DFT results

gas-phase reaction e + Mo(NH3) → NH3⁺ + Mo + 2e by r2SCAN-D4//ωB97X-D3(BJ) (remark: not checked against measurements; a ground state's spin is unsure) -> thermochemical threshold energy at 0 K 10.16 eV
the gas-phase ion-pair formation e⁻ + Ru(CO)2(PMe3) → Ru(CO)2⁻ + PMe3⁺ + e⁻ by ωB97M-V//ωB97X-D3(BJ) (remark: not checked against measurements) -> thermochemical threshold energy at 0 K 8.44 eV